Co2Sn3 intermetallic (P6_3/mmc, No. 194) was studied in OFR2 (remark: doubtful: it includes the strain energy of another functional's geometry), where its E_f equals -0.02 eV/atom.